Calculated properties

- RbSnTeCl (Pmn2<sub>1</sub>, No. 31): derived from a search for surface states (r2SCAN) surface band gap as a percentage of the bulk gap at the semi-local level 88 %